First-principles data

Compound; Space group; Method; Computed VBM–CBM gap [eV]
ScCuSe2; P3m1, #156; HISS; 2.08